DFT results

CaThBr6 (C2/m) / HSE06+D3(BJ) / cell volume per atom: 34 Å³/atom
Ga3B4As7 (R3m) / DSH / computed direct gap Eg,dir: 1.026 eV
Ba2SnBiO6 (Fm-3m) / OFR2 / near-Fermi-level density of states (DOS, window half-width ≈ 0.2 eV): 0.109 states/eV per atom
HfAgGe (P-6m2) / DFT-LDA / near-Fermi-level density of states (DOS, window half-width ≈ 0.2 eV): 0.585 states/eV per atom